| Crystal | Space group | Case | Functional | Spin population summed over all Mn atoms [electrons] | Spin population summed over all Si atoms [electrons] |
|---|---|---|---|---|---|
| diamond cubic silicon | Fd-3m, no. 227 | manganese at an interstitial site (Mn_i), spin-5/2 center with charge +2 and near-Td symmetry | DD-PBE0 on HSE06 geometries | 3.81 | 1.19 |